* cubic Ce2Pd21Si6 (Fm-3m): r2SCAN electrons per atom (filled shells, Ce 5d) 2.0, band centre from the Fermi level (filled shells, Ce 5d) -3.06 eV, electrons per atom (filled shells, Ce 4f) 1.2, band centre from the Fermi level (filled shells, Ce 4f) -0.56 eV, electrons per atom (filled shells, Pd 4d) 9.3, band centre from the Fermi level (filled shells, Pd 4d) -3.15 eV
* trigonal Cu2Ga2LaMg (P-3m1): r2SCAN electrons per atom (filled shells, La 5d) 2.2, band centre from the Fermi level (filled shells, La 5d) -1.86 eV, electrons per atom (filled shells, La 4f) 0.1, band centre from the Fermi level (filled shells, La 4f) -1.52 eV, electrons per atom (filled shells, Cu 3d) 9.7, band centre from the Fermi level (filled shells, Cu 3d) -3.23 eV
* triclinic C8H12BrNO3 (P1): r²SCAN+rVV10 electrons per atom (filled shells, N 2p) 2.5, band centre from the valence band top (filled shells, N 2p) -6.65 eV, electrons per atom (filled shells, Br 4p) 5.1, band centre from the valence band top (filled shells, Br 4p) -2.08 eV
* Y6SbTe5 (C2/m): r²SCAN+rVV10 electrons per atom (filled shells, Y 4d) 2.2, electrons per atom (filled shells, Sb 5s) 1.5, band centre from the Fermi level (filled shells, Sb 5s) -10.28 eV, electrons per atom (filled shells, Sb 5p) 3.9, band centre from the Fermi level (filled shells, Sb 5p) -3.30 eV, electrons per atom (filled shells, Te 5s) 1.6
* BaCa3 (Fm-3m): r2SCAN electrons per atom (filled shells, Ba 5p) 6.0, band centre from the Fermi level (filled shells, Ba 5p) -14.36 eV
* hexagonal P2RhTi6 (P-62m): r2SCAN electrons per atom (filled shells, Ti 3d) 3.0, band centre from the Fermi level (filled shells, Ti 3d) -1.67 eV, electrons per atom (filled shells, Rh 4d) 8.2, band centre from the Fermi level (filled shells, Rh 4d) -3.65 eV, electrons per atom (filled shells, P 3p) 3.9, band centre from the Fermi level (filled shells, P 3p) -4.17 eV
* orthorhombic CsHgTe2 (Cccm): r²SCAN+rVV10 electrons per atom (filled shells, Te 5p) 4.7, band centre from the Fermi level (filled shells, Te 5p) -2.23 eV
* rhombohedral ordered Hg0.5Zn0.5Te (R3m): r²SCAN+rVV10 electrons per atom (filled shells, Te 5p) 4.9, band centre from the valence band top (filled shells, Te 5p) -2.66 eV
* monoclinic CaGa2MoO6 (C2/c): r²SCAN+U electrons per atom (filled shells, Ga 4s) 0.5, band centre from the valence band top (filled shells, Ga 4s) -6.99 eV, electrons per atom (filled shells, Ga 4p) 0.8, band centre from the valence band top (filled shells, Ga 4p) -4.81 eV, electrons per atom (filled shells, Mo 4d) 3.7, band centre from the valence band top (filled shells, Mo 4d) -3.64 eV
* orthorhombic CaFe3La2O9 (Pnma): r²SCAN+U electrons per atom (filled shells, O 2p) 5.0, band centre from the valence band top (filled shells, O 2p) -2.72 eV
* tetragonal Al2Cu2NiPdTi2 (P-4m2): r2SCAN electrons per atom (filled shells, Ti 3d) 3.0, band centre from the Fermi level (filled shells, Ti 3d) -2.14 eV, electrons per atom (filled shells, Ni 3d) 8.8, band centre from the Fermi level (filled shells, Ni 3d) -2.22 eV, electrons per atom (filled shells, Pd 4d) 9.2, band centre from the Fermi level (filled shells, Pd 4d) -4.13 eV
* orthorhombic Ge2LaMn (Cmcm): r2SCAN electrons per atom (filled shells, Ge 4s) 1.4, band centre from the Fermi level (filled shells, Ge 4s) -8.94 eV, electrons per atom (filled shells, Ge 4p) 3.0, band centre from the Fermi level (filled shells, Ge 4p) -3.11 eV
* orthorhombic Au2LaPd2Zn (Cmmm): r2SCAN electrons per atom (filled shells, Au 5d) 9.6, band centre from the Fermi level (filled shells, Au 5d) -5.09 eV, electrons per atom (filled shells, Zn 3d) 10, band centre from the Fermi level (filled shells, Zn 3d) -7.58 eV
* monoclinic La6Sb3Se2Te (C2/m): r²SCAN+rVV10 electrons per atom (filled shells, La 5d) 2.1, electrons per atom (filled shells, La 4f) 0.2, band centre from the Fermi level (filled shells, La 4f) -2.07 eV, electrons per atom (filled shells, Sb 5s) 1.5, band centre from the Fermi level (filled shells, Sb 5s) -9.23 eV, electrons per atom (filled shells, Sb 5p) 3.7
* huntite-type B4Ga3O12Tb: r2SCAN electrons per atom (filled shells, B 2p) 1.0, band centre from the valence band top (filled shells, B 2p) -4.56 eV, electrons per atom (filled shells, O 2p) 4.9, band centre from the valence band top (filled shells, O 2p) -2.89 eV
* monoclinic Cl2MgN2 (C2/m): r²SCAN+rVV10 electrons per atom (filled shells, N 2p) 3.0, band centre from the valence band top (filled shells, N 2p) -3.53 eV, electrons per atom (filled shells, Cl 3p) 5.7, band centre from the valence band top (filled shells, Cl 3p) -1.16 eV
* orthorhombic La2NiSb (Pnma): r²SCAN+rVV10 electrons per atom (filled shells, La 5d) 2.2, band centre from the Fermi level (filled shells, La 5d) -2.07 eV, electrons per atom (filled shells, La 4f) 0.2, band centre from the Fermi level (filled shells, La 4f) -1.63 eV, electrons per atom (filled shells, Ni 3d) 8.8, band centre from the Fermi level (filled shells, Ni 3d) -1.84 eV
* C8H7N3O3 (Cc): r²SCAN+rVV10 electrons per atom (filled shells, N 2p) 2.7, band centre from the valence band top (filled shells, N 2p) -6.11 eV
* trigonal Br6CsPaRb (P-31c): r²SCAN+rVV10 electrons per atom (filled shells, Cs 5p) 6.0, band centre from the valence band top (filled shells, Cs 5p) -8.76 eV, electrons per atom (filled shells, Rb 4p) 6.0, band centre from the valence band top (filled shells, Rb 4p) -11.48 eV, electrons per atom (filled shells, Pa 6d) 2.2, electrons per atom (filled shells, Pa 5f) 1.8
* Hf2CoIn (C2/m): r2SCAN electrons per atom (filled shells, Hf 5d) 3.0, band centre from the Fermi level (filled shells, Hf 5d) -2.18 eV, electrons per atom (filled shells, Co 3d) 7.9, band centre from the Fermi level (filled shells, Co 3d) -2.07 eV, electrons per atom (filled shells, In 5s) 1.2, band centre from the Fermi level (filled shells, In 5s) -5.85 eV
* tetragonal AlGa2Rh3 (P4/mmm): r2SCAN electrons per atom (filled shells, Al 3p) 2.0, band centre from the Fermi level (filled shells, Al 3p) -4.94 eV
* PbSc2Se4 (Pnma): r²SCAN+rVV10 electrons per atom (filled shells, Pb 6s) 2.0, band centre from the valence band top (filled shells, Pb 6s) -7.23 eV, electrons per atom (filled shells, Pb 6p) 1.5, electrons per atom (filled shells, Sc 3d) 1.6, electrons per atom (filled shells, Se 4p) 4.7, band centre from the valence band top (filled shells, Se 4p) -2.16 eV
* monoclinic Mo5Nb2V5 (C2/m): r2SCAN electrons per atom (filled shells, Nb 4d) 4.3, band centre from the Fermi level (filled shells, Nb 4d) -2.12 eV, electrons per atom (filled shells, V 3d) 3.8, band centre from the Fermi level (filled shells, V 3d) -1.50 eV, electrons per atom (filled shells, Mo 4d) 5.3, band centre from the Fermi level (filled shells, Mo 4d) -2.20 eV
* orthorhombic C2PdTi4 (Cmcm): r2SCAN electrons per atom (filled shells, Ti 3d) 2.8, band centre from the Fermi level (filled shells, Ti 3d) -2.20 eV, electrons per atom (filled shells, Pd 4d) 9.1, band centre from the Fermi level (filled shells, Pd 4d) -4.11 eV, electrons per atom (filled shells, C 2p) 3.4, band centre from the Fermi level (filled shells, C 2p) -3.20 eV
* triclinic C18H10N4O4Zn (P-1): r²SCAN+rVV10 electrons per atom (filled shells, N 2p) 3.6, band centre from the valence band top (filled shells, N 2p) -4.24 eV, electrons per atom (filled shells, H 1s) 0.7, band centre from the valence band top (filled shells, H 1s) -5.84 eV
* monoclinic Ba6STe5 (C2/m): r²SCAN+rVV10 electrons per atom (filled shells, S 3p) 5.5, band centre from the valence band top (filled shells, S 3p) -1.34 eV
* monoclinic Ge2Se3Sn (P21/m): r²SCAN+rVV10 electrons per atom (filled shells, Sn 5s) 1.8, band centre from the valence band top (filled shells, Sn 5s) -6.00 eV, electrons per atom (filled shells, Sn 5p) 1.8, electrons per atom (filled shells, Ge 4s) 1.8, band centre from the valence band top (filled shells, Ge 4s) -7.18 eV, electrons per atom (filled shells, Ge 4p) 2.0
* monoclinic InLaRu (C2/m): r2SCAN electrons per atom (filled shells, In 5s) 1.1, band centre from the Fermi level (filled shells, In 5s) -5.80 eV, electrons per atom (filled shells, In 5p) 2.0, band centre from the Fermi level (filled shells, In 5p) -2.22 eV
* hexagonal Ga3GePd2Y3 (P-62m): r2SCAN electrons per atom (filled shells, Y 4d) 2.0, band centre from the Fermi level (filled shells, Y 4d) -2.79 eV, electrons per atom (filled shells, Pd 4d) 9.2, band centre from the Fermi level (filled shells, Pd 4d) -3.72 eV, electrons per atom (filled shells, Ga 4s) 1.2, band centre from the Fermi level (filled shells, Ga 4s) -6.41 eV
* tetragonal ordered BaGa3.5Al0.5 (P-4m2): r2SCAN electrons per atom (filled shells, Al 3p) 2.1, band centre from the Fermi level (filled shells, Al 3p) -3.51 eV
* tetragonal ordered SrIn1.5Ga2.5 (P-4m2): r2SCAN electrons per atom (filled shells, Ga 4p) 2.2, band centre from the Fermi level (filled shells, Ga 4p) -3.33 eV
* hexagonal BiCa3N (P63/mmc): r²SCAN+rVV10 electrons per atom (filled shells, Bi 6s) 1.8, band centre from the valence band top (filled shells, Bi 6s) -10.42 eV, electrons per atom (filled shells, Bi 6p) 4.9, band centre from the valence band top (filled shells, Bi 6p) -1.89 eV, electrons per atom (filled shells, N 2p) 4.9, band centre from the valence band top (filled shells, N 2p) -1.96 eV